DFT results

Calculations on wurtzite indium mononitride (biaxially strained by +3% in the (0001) plane) with PBEsol yield a lattice constant a of 3.637 Å, a lattice constant c of 5.561 Å, a density of 6.716 g/cm³, a mean distance to the nearest neighbour of 2.175 Å, a shortest distance from N to its first shell of neighbours of 2.175 Å and a longest distance from N to its first shell of neighbours of 2.185 Å. In experiments on unstrained InN (P63mc), a = 3.533, c = 5.693 Å (300 K). In experiments on unstrained InN (hexagonal, P63mc), the density is 6.88 g/cm³ (298 K).
With PBEsol, we obtain for Nb2CN in P3m1, trigonal a lattice constant a of 3.266 Å, a lattice constant c of 5.785 Å, a density of 6.583 g/cm³ and a mean distance to the nearest neighbour of 2.019 Å.